Crystal	Symmetry	Case	Functional	Remark	Result
cubic BAs	-	(Si_As + Si_B) complex, ground-state configuration in each charge state	r2SCAN	not checked against measurements	relaxation volume ΔV_rel of the 0 charge state 11.6 Å^3; formation energy sensitivity to equibiaxial tensile strain in the (001) plane for the defect with charge 0, ∂E_form/∂ε -157 meV/%; lowest slope of formation energy vs. tensile strain among defect orientations, uniaxial stress along [110], charge 0 -81 meV/%; dE_f/dε for uniaxial stress ∥ [110] (ε > 0 in tension, q = 0, max. over orientations) -74 meV/%
a-In2O3	-	In atom (neighbours O at 2.08, 2.10, 2.11, 2.21 and 2.22 Å; nearest metal In at 3.31 Å; 2.68 Å from the defect) at interstitial H (charge +1; as a hydroxyl; nearest metals In at 2.7 Å, In at 2.7 Å, In at 2.7 Å, In at 3.2 Å and In at 3.8 Å)	HSE06 ΔSCF on r²SCAN geometries	not checked against measurements; a learned potential made the glass; the structure isn't a minimum in HSE06; without the cell's charged background, about 0.2 eV higher per unit of positive charge	In 3d BE shift vs. mean In BE of the defect-free film 0.42 eV
hydroxylated bixbyite Y2O3(111) surface with 3.1 bridging OH groups per nm²	-	C atom (in C2H5S; bonded to 3 H and C) of reacted EtSH (split into C2H5S (on Y) and H (on O)), adsorbed at a surface density of 0.52 × 10¹⁴ per cm²	HSE06 ΔSCF on r²SCAN+rVV10 geometries	not checked against measurements; other products may be lower	C 1s binding energy shift relative to C bonded to 3 H and C in gas-phase ethanethiol -1.77 eV
4H-SiC	P63mc	Cl on C's site next to N on C's site, 4H polytype, charge -1, spin 1/2, on the hexagonal site of C and the hexagonal site of C, about C1 symmetry, nucleus: Si with 4 C at 1.88 to 1.90 Å, 2.68 Å from the atom with the most spin	HSE06	the isotropic part lacks core polarization	Fermi-contact hyperfine coupling a for silicon-29 -18.3 MHz; anisotropic HF interaction constant b for ²⁹Si (defined by A∥ = a + 2b) -1.53 MHz
YF3(010) slab with one more YF3 unit	-	reaction YCl2* + F* → YFCl2(g) at the added Y atom (originally bonded to 6 F), A = 1.66 nm² per surface cell	ωB97M-V//r²SCAN+rVV10	not checked against measurements	ΔE_des of the etch product 3.12 eV
gaseous WO2F	-	name: fluorodioxotungsten	binary-encounter-Bethe (BEB) theory on G0W0 levels//ωB97X-D3(BJ)	not checked against measurements	electron-impact ionization rate constant (Maxwellian EEDF, T_e = 2 eV) 1e-16 m³/s; electron-impact ionization rate constant (Maxwellian EEDF, T_e = 3 eV) 1e-15 m³/s; electron-impact ionization rate constant (Maxwellian EEDF, T_e = 5 eV) 8.2e-15 m³/s; electron-impact ionization rate constant (Maxwellian EEDF, T_e = 10 eV) 4.9e-14 m³/s
Ru2Al3	I4/mmm, #139	Ru vacancy migration, self-diffusion, element-rich limits from the pure elements or the onset of spontaneous vacancy formation, other compounds neglected	r2SCAN	this method missed its lab check; diffusion in real samples may be far faster	Q with thermal equilibrium vacancies (Ru-rich limit) 5.73 eV; Q with thermal equilibrium vacancies (Al-rich limit) 3.81 eV
Cu	Fm-3m, #225	interstitial N paired with Ni substituting for Cu, separated by 3.14 Å, 3 host atoms adjacent to both, 6 Cu around N, 108-site supercell	r2SCAN	-	shortest nitrogen-copper distance 1.91 Å